Formula & Space group & System & Functional & Remark & Result \\
\hline
InGaAl2O6 & Cm & -1% uniaxial strain along [100] & PBE & doubtful & hole mass (harmonic mean over directions) 4.463 m_e \\
Pt3N & P6_322 & - & PET-OMat-S (machine-learned potential) & without LO-TO splitting & highest zone-center phonon frequency 368 cm-1 \\
InGa6AlN8 & P-42m & - & PBE & - & volume 12.1 Å³/atom \\
Sr5Co2MoO10 & I4/mmm & - & PBE+U & - & lattice constant a 5.279 Å; lattice constant c 18.42 Å \\
Ag2Ge2O3 & R-3m & - & PBEsol & without LO-TO splitting & highest zone-center phonon frequency 642 cm-1 \\
In2AlGaO6 & R3 & -1% biaxial strain parallel to (0001) & PET-OMat-S (machine-learned potential) & - & volume 10.9 Å³/atom \\
Cd2Si2As3Br3 & Cm & - & LDA & - & density of states within about 0.2 eV of the Fermi level 0.179 states/eV per atom \\
CuAsCl4 & C2/m & - & LDA & without LO-TO splitting & highest zone-center phonon frequency 298 cm-1 \\